Task: estimate the r²SCAN result for interstitial H atom in the vicinity of the a-HfO2/a-In2O3 interface (within amorphous In2O3, 0.9 Å off interface 1, attached to 1 O in charge state q = +1, to 1 In in charge state q = -1) (remark: one site in one model; one charge is only metastable; its depth differs with its charge; the same calculation in HSE06 missed its lab check).
Answer: (+1/-1) charge transition level above the a-In2O3 VBM 2.79 eV